Computed values

crystal & space group & system & method & remark & result \\
\hline
Ca6Co(CN2)2N3 & P21212 & - & r2SCAN & - & root mean square displacement (RMSD) of C along the crystallographic a axis at 298 K 0.087 Å; square root of the b-axis mean-square displacement of C at 298 K 0.087 Å; u$_{rms}$ of C along c at 298 K 0.103 Å; root mean square displacement (RMSD) of N along the crystallographic a axis at 298 K 0.092 Å; square root of the b-axis mean-square displacement of N at 298 K 0.105 Å; u$_{rms}$ of N along c at 298 K 0.107 Å \\
BiP$_3$O$_9$ & P2$_1$/c, No. 14 & - & r2SCAN & - & highest phonon frequency ω$_{max}$ 1326 1/cm; frequency of the uppermost LO branch as q → 0 1322 1/cm; average phonon wavenumber 512 1/cm; θ$_D$ (from mean phonon frequency) 981 K; largest gap in the phonon spectrum 124 1/cm; zero-point energy correction 95.1 meV/atom \\
BaCa$_2$P$_2$ & P-3m1, No. 164 & - & r2SCAN+rVV10 & - & ΔH$_f$ -1.4 eV atom⁻¹ \\
HoAsS & Pnma, No. 62 & - & r2SCAN & - & mean phonon frequency ⟨ω⟩ for Ho atoms 109 1/cm; mean phonon frequency ⟨ω⟩ for As atoms 153 1/cm; mean phonon frequency ⟨ω⟩ for S atoms 253 1/cm \\
Zr$_2$RuPdSb$_2$ & I-42d, No. 122 & - & r2SCAN & - & highest phonon frequency ω$_{max}$ 251 1/cm; frequency of the uppermost LO branch as q → 0 251 1/cm; average phonon wavenumber 162 1/cm; θ$_D$ (from mean phonon frequency) 310 K; largest gap in the phonon spectrum 0 1/cm; zero-point energy correction 30.0 meV/atom \\
chalcopyrite MgSnAs$_2$ & - & - & r2SCAN & - & Fröhlich effective mass for holes 0.35 m₀; electron Fröhlich mass 0.094 m₀ \\
AgMg$_2$F$_5$ & Cmcm, No. 63 & - & r2SCAN & - & wavenumber of the most intense infrared band 448 1/cm; intensity of the strongest infrared line 383 km/mol; total infrared absorption intensity 1973 km/mol; maximum polar LO phonon wavenumber 579 1/cm \\
orthorhombic perovskite CaZrS$_3$ & - & - & r2SCAN & - & F$_{vib}$(50 K) 36 meV/atom; F$_{vib}$(100 K) 33 meV/atom; F$_{vib}$(200 K) 17 meV/atom; F$_{vib}$(298 K) -10 meV/atom; F$_{vib}$(600 K) -134 meV/atom; F$_{vib}$(1000 K) -357 meV/atom \\
Pb$_3$TiO$_6$ & Cmc2$_1$, No. 36 & - & r2SCAN with spin–orbit coupling & The undoped crystal's own electrons and holes change the coefficient by 10 μV/K or more up to 10¹⁸ per cm³ at 900 K, and the second set's often at heavier doping and lower temperature too. Those values hang on the gap, and on giving electrons and holes the same relaxation time. r2SCAN usually makes a gap too narrow. HSE06 gives these bands a gap of 1.93 eV & undoped a-axis Seebeck coefficient at 900 K -193 uV/K; undoped thermopower at 900 K with ∇T along b 206 uV/K; undoped thermopower at 900 K with ∇T along c -448 uV/K \\
rhombohedral Ba$_2$EuO$_6$Ta & R-3 & - & r2SCAN & - & u$_{rms}$ of O along c at 298 K 0.125 Å; O RMS displacement ⊥ c at 298 K 0.110 Å \\
MnAsO$_4$ & P2$_1$/c, No. 14 & - & r2SCAN+U & - & calculated bandgap 1.4 eV \\
Bi$_2$CrO$_6$ & Aea2, No. 41 & - & r2SCAN & without LO-TO splitting & highest optical phonon frequency at Γ 940 1/cm \\
SrCuScTe$_2$Se & Cmcm, No. 63 & at a temperature of 600 K & r2SCAN+rVV10 & - & phonon frequency at which cumulative κ$_{lat}$ reaches 50% of the total 42 1/cm; phonon frequency at which cumulative κ$_{lat}$ reaches 90% of the total 118 1/cm \\
Cu$_2$Mg$_{11}$O$_{13}$ & C2/m, No. 12 & at a temperature of 600 K & r2SCAN & - & 50% thermal conductivity accumulation frequency at 100 nm grain size 154 1/cm; 90% thermal conductivity accumulation frequency at 100 nm grain size 391 1/cm \\
CaAl$_2$Ge$_2$ & P-3m1, No. 164 & CB electrons & HSE06 with spin–orbit coupling & - & maximum PF/τ at room temperature 12 ×10¹⁰ W/(m K² s); maximum PF/τ at 600 K 38 ×10¹⁰ W/(m K² s); maximum PF/τ at 900 K 70 ×10¹⁰ W/(m K² s) \\
Fe(H$_2$PO$_2$)$_3$ & R-3, No. 148 & - & r2SCAN+rVV10 & - & one-dimensional r.m.s. amplitude of vibration of iron atoms at 0 K 0.045 Å; one-dimensional r.m.s. amplitude of vibration of hydrogen atoms at 0 K 0.137 Å; one-dimensional r.m.s. amplitude of vibration of phosphorus atoms at 0 K 0.051 Å; one-dimensional r.m.s. amplitude of vibration of oxygen atoms at 0 K 0.067 Å \\